First-principles data

formula	space group	method	optical birefringence	index of refraction (n)
Ba₈HfTi₇O₂₄	#107	HSE06, of the electrons alone, at long wavelengths	0.086	2.202